DFT results

2H-WSe$_{2}$, Rh substitutional on W (Rh$_{\mathrm{W}}$) | DD-RSH-CAM | distance between Rh and its nearest neighbor Se in the +1 charge state 2.44 angstrom | Δr(Rh) from the lattice site, q = +1 0.25 angstrom | distance between Rh and its nearest neighbor Se in the 0 charge state 2.45 angstrom | Δr(Rh) from the lattice site, q = 0 0.26 angstrom | distance between Rh and its nearest neighbor Se in the -1 charge state 2.38 angstrom | Δr(Rh) from the lattice site, q = -1 0.61 angstrom